r2SCAN on HSE06 geometries gives gallium-site scandium adjacent to an interstitial fluorine atom (Sc_Ga–Fᵢ) in α-GaN (Q = 0, S = 1/2, point group ~Cs) (remark: this charge is never the stable one) a net spin on all the F atoms of 0.08 electrons, a net spin on all the Ga atoms of -0.01 electrons, a net spin on all the N atoms of 0.94 electrons and a net spin on all the Sc atoms of 0.00 electrons.
PBEsol ΔSCF on r2SCAN+rVV10 geometries gives an O atom (bonded to N, and to Hf of the surface) of intact adsorbed N2O on a-HfO₂ (6.7 F/nm²) (areal coverage of 0.84 per square nanometer) (remark: its lab check passed, but had no case like this; one small patch, and a learned potential made the glass; the surface is metastable, as it has a lower form) a core-level O 1s binding energy (from the vacuum level of the adsorbate-free surface, calibrated to one measured line) of 541.66 eV and a core-level O 1s binding-energy shift (relative to the substrate's own line) of 5.88 eV.
HSE06 on r2SCAN geometries predicts that SiGe (F-43m) with S on 3.12% of the Ge sites (7.3×10²⁰ cm⁻³) (ordered alloy, periodic array of neutral dopants, at the undoped r2SCAN lattice, site symmetry -43m, no spin-orbit coupling) (remark: not checked against measurements) has a calculated band gap of the undoped host of 1.091 eV.
DD-PBE0 on HSE06 geometries predicts that oxygen-site fluorine adjacent to an interstitial fluorine atom (F_O–Fᵢ) in baddeleyite (ZrO₂) (charge -1, spin 1/2, on the O site with 3 Zr at a mean 2.09 Å, about C1 symmetry, nucleus: Zr with 6 O at 2.03 to 2.30 Å and 1 F at 2.34 Å, 3.42 Å from the atom with the most spin) (remark: hardly checked against measurements for such a metal; the orbital term is left out, and may be large; the isotropic part lacks core polarization) has an axial ⁹¹Zr hyperfine coupling b (A∥ = a + 2b) of -0.97 MHz.
PBEsol on r2SCAN geometries predicts that the recoil ejection of OH from the surface of Si₀.₅Ge₀.₅(100)-2×1:H (one per dimer atom) + O (19.6 per nm²) (COM kick to OH along the outward normal, 1 O-Si bond to slab, group's O at depth 1.43 Å from topmost atom, A_cell = 1.22 nm², T = 0 K) (remark: not checked against measurements) has a frozen-atom removal energy (to take neutral OH far away with every atom frozen) of 6.14 eV.
r2SCAN with HSE06 band edges predicts that an interstitial silver atom (Agᵢ) in rutile GeO₂ (space group P4₂/mnm) (remark: a lower state may be missing; such peaks were too low in GaN) has an emission peak if radiative (electron capture at charge +2) of 0.77 eV.
DD-RSH-CAM gives interstitial Cu in Si2CN4 (space group Aea2) (remark: a lower state may be missing; less sure for a partly filled d or f shell; this method missed its lab check) a transition level above valence band (+2/+1) of 2.02 eV and a transition level below conduction band (+2/+1) of 5.44 eV.
rev-vdW-DF2 gives an isolated Ru adatom on single-layer MoTe₂ (remark: the same calculation in r2SCAN+rVV10 missed its lab check on metal adatoms; the adatom is metastable, as it's lower once it enters or rearranges the surface) an adsorption energy from the free atom (negative if bound) of -3.014 eV.
r2SCAN-D4//ωB97X-D3(BJ) gives the gas-phase dissociative ionization e⁻ + Cr(C2Me2)(CO)4 → Cr(CO)4⁺ + MeC≡CMe + 2 e⁻ (C2Me2: 2-butyne) (remark: not checked against measurements; a ground state's spin is unsure) a thermochemical threshold energy at 0 K of 9.88 eV.
r2SCAN+rVV10 predicts that the reaction Si-O + H2 → Si-H + H-O of one molecule with one Si-O bond in borosilicate glass with four B to 15 Si (modelled as Si30B8O72) (at one 1.63 Å bond picked for a low transition state and for a low product, with the attacked Si bonded to 4 O, and the leaving O to 1 B and 1 Si at an angle of 137° to the bond) (remark: this method missed its lab check on reaction energies; the glass is a bond-switching model) has a reaction energy (from the free gas and the empty glass, negative if favourable) of 0.51 eV.
r2SCAN + T-matrix and Boltzmann transport predicts that Sr on Ga's site in ZnInGaO4 (space group R3m) (ordered model, charge -1, no free-carrier scattering, averaged over directions) (remark: this method missed its lab check on dopants that give free carriers; the defect's scattering is probably a little low; the real, disordered material conducts heat much less well) has a threshold defect concentration (lowering the lattice thermal conductivity at 300 K by 10%) of 2.3e+19 cm⁻³ and a threshold defect concentration (lowering the lattice thermal conductivity at 300 K by 50%) of 6.4e+20 cm⁻³.
transition-state theory on HSE06//r2SCAN+rVV10 with r2SCAN+rVV10's prefactor predicts that an isolated Ge atom on F–Si(111) with one F bonded to every outermost Si atom (remark: the same calculation in r2SCAN+rVV10 missed its lab check on barriers; the adatom is metastable, as it's lower once it enters or rearranges the surface; an idealized termination) has a rate per path of hopping in the easiest direction (25 °C) of 2.7e+09 s⁻¹, a rate per path of hopping in the easiest direction (100 °C) of 9.8e+09 s⁻¹ and a rate per path of hopping in the easiest direction (250 °C) of 4.3e+10 s⁻¹.
rev-vdW-DF2 predicts that the reaction Al(iPr-amd)(C2H5)* → Al(C2H5)* + iPr-amd* on Al/Cu-terminated η2-CuAl(001) (axes b < c < a) (iPr-amd: N,N'-diisopropylacetamidinate) (remark: this method puts whole depositions too far uphill) has a reaction energy (each species adsorbed separately) of 0.40 eV.
harmonic transition-state theory on optB88-vdW//rev-vdW-DF2 predicts that the reaction Ni(CH2CHCH2)(Cp)* → Ni(CH2CHCH)(Cp)* + H* on Ni-terminated δ-Ni2Si(100) (axes b < a < c) (remark: the same calculation in rev-vdW-DF2 missed its lab check on barriers; an adsorbate's ring lies on the surface, and has nearly left its metal) has a log10 of the forward rate constant in s⁻¹ (200 °C) of 8.6, a log10 of the forward rate constant in s⁻¹ (300 °C) of 9.3, a log10 of the forward rate constant in s⁻¹ (400 °C) of 9.8 and a log10 of the backward rate constant in s⁻¹ (300 °C, per site at unit coverages) of 10.6.
r²SCAN predicts that an O atom (bonded to 3 Ga at 1.84 to 1.98 Å) in amorphous mixed oxide of indium, gallium and zinc in the atomic proportions 1:4:1 (pristine, quenched model 6) (remark: such values missed their lab check; a learned potential made the glass; the sign means little, as η is near 1) has a quadrupole coupling C_Q of ¹⁷O of 3.82 MHz and a field-gradient asymmetry η of 1.
HSE06 on r2SCAN geometries predicts that an O atom (bonded to 2 Ga and 1 Zn; 3.10 Å from the defect) at an O vacancy holding one H (charge +1; as H on metal; the missing O was bonded to 1 Ga and 2 Zn; nearest metals Zn at 1.6 Å, Zn at 1.9 Å, Ga at 2.8 Å, Ga at 3.2 Å and Ga at 3.4 Å) in a-GaZnO (Ga:Zn = 1:1) (remark: such values missed their lab check; a learned potential made the glass; includes a lasting rearrangement of the glass; the sign means little, as η is near 1) has a quadrupole coupling C_Q of ¹⁷O of -4.14 MHz.